Calculated properties

formula	functional	theoretical electronic band gap [eV]
beta1-K2UF6	hybrid DFT (HSE06)	3.53